Calculated properties

Sc₃As₂Te (#194), Se_Te, substituted fraction x = 1/8; PBEsol; density of states N(E) averaged over approximately E_F ± 0.4 eV 0.289 states/eV per atom
MnGa4 (R-3m), W substituting for Mn, 1 in 6; HSE06; density of states N(E) averaged over approximately E_F ± 0.4 eV 0.184 states/eV per atom; spin polarisation of the electronic states near the Fermi level 3.21 %; net spin magnetisation per cell 1.468 Bohr magnetons; largest single-site spin moment (m_max) 2.687 Bohr magnetons
Pt2CuAl3 (P-4m2), Ge substituting for Al (next to 4 Pt), 1 in 12; optPBE-vdW; density of states N(E) averaged over approximately E_F ± 0.4 eV 0.388 states/eV per atom
Sc₆PTe₃Se₂ (#12), Te_Se[0], 36-atom host supercell; HSE06; density of states N(E) averaged over approximately E_F ± 0.4 eV 0.352 states/eV per atom
TiWAl₆ (#12), Nᵢ[0], 24-atom host supercell; rev-vdW-DF2; density of states N(E) averaged over approximately E_F ± 0.4 eV 0.341 states/eV per atom
Zr₄TiZn (#65); r²SCAN+rVV10; density of states N(E) averaged over approximately E_F ± 0.4 eV 1.219 states/eV per atom
MoPd12 (Im-3), neutral Mo interstitial, 26-atom cell; LDA; density of states N(E) averaged over approximately E_F ± 0.4 eV 1.028 states/eV per atom
TiCr2 (Fd-3m), Ru substituting for Cr, 1 in 16; r²SCAN; density of states N(E) averaged over approximately E_F ± 0.4 eV 0.616 states/eV per atom
Ca4IrCu (C2/c); vdW-DF3-opt1; density of states N(E) averaged over approximately E_F ± 0.4 eV 0.536 states/eV per atom
Fe5Co3 (R-3m); AM05; density of states N(E) averaged over approximately E_F ± 0.4 eV 0.685 states/eV per atom; spin polarisation of the electronic states near the Fermi level -43.85 %; largest single-site spin moment (m_max) 2.715 Bohr magnetons
LiPtIn₂ (#225); r²SCAN; density of states N(E) averaged over approximately E_F ± 0.4 eV 0.220 states/eV per atom
Nb₅TiC₆ (#12); r²SCAN; density of states N(E) averaged over approximately E_F ± 0.4 eV 0.322 states/eV per atom
Nb₄MoS₁₀ (#160), V_Nb[0] (site 3 of 4), 45-atom host supercell; r²SCAN+D3(BJ); density of states N(E) averaged over approximately E_F ± 0.4 eV 0.472 states/eV per atom
V3Co (Pm-3n), Re substituting for Co, 1 in 8; HSE06; density of states N(E) averaged over approximately E_F ± 0.4 eV 0.468 states/eV per atom
Ir₅Al (#65), Ag_Ir (site 1 of 3), substituted fraction x = 1/30; PBEsol; density of states N(E) averaged over approximately E_F ± 0.4 eV 0.872 states/eV per atom
Nb₂Mn₃Pt (#166), Ni_Pt, substituted fraction x = 1/4; PBEsol; density of states N(E) averaged over approximately E_F ± 0.4 eV 1.087 states/eV per atom
L12-ordered CoPt₃; BEEF-vdW; density of states N(E) averaged over approximately E_F ± 0.4 eV 1.251 states/eV per atom; spin polarisation of the electronic states near the Fermi level -43.36 %; largest single-site spin moment (m_max) 1.911 Bohr magnetons; vs lab value: ordered moment = 1.64 μB (L1_2 ordered, for Co, bulk, chemically ordered, polarized neutron scattering)
Nb₃W₃Mo₂ (#71), Nᵢ[0], 32-atom host supercell; r²SCAN; density of states N(E) averaged over approximately E_F ± 0.4 eV 0.466 states/eV per atom
Nb₂WMo₄ (#42), Ta_Nb (next to 2 Mo, 4 Nb and 2 W), 25% Ta substitution; optB86b-vdW; density of states N(E) averaged over approximately E_F ± 0.4 eV 0.607 states/eV per atom
Ag₄Al₇ (#1), Nᵢ[0], 33-atom host supercell; HISS; density of states N(E) averaged over approximately E_F ± 0.4 eV 0.249 states/eV per atom
Sr2RuRhO6 (R-3); HISS; density of states N(E) averaged over approximately E_F ± 0.4 eV 0.000 states/eV per atom; largest single-site spin moment (m_max) 1.850 Bohr magnetons
ordered FeNi₆Al₀.₅Ga₀.₅ (#139); PBEsol; density of states N(E) averaged over approximately E_F ± 0.4 eV 0.830 states/eV per atom; spin polarisation of the electronic states near the Fermi level -30.97 %; largest single-site spin moment (m_max) 2.777 Bohr magnetons; magnetocrystalline anisotropy energy E_MCA (positive favors an easy axis) 0.006 meV/atom; magnetocrystalline anisotropy energy per unit volume (positive values favor an easy axis) 0.082 MJ/m³; orbital moment of the most magnetic element 0.048 Bohr magnetons
ordered Zr₀.₅Ti₀.₅MoGe (#31); PBEsol; density of states N(E) averaged over approximately E_F ± 0.4 eV 0.525 states/eV per atom; mixing energy relative to ZrMoGe and TiMoGe in the Pnma structure 11.90 meV/atom
Ca3HfPd4 (P4/mmm), Zr substituting for Hf, 1 in 4; r²SCAN (remark: doubtful); density of states N(E) averaged over approximately E_F ± 0.4 eV 0.482 states/eV per atom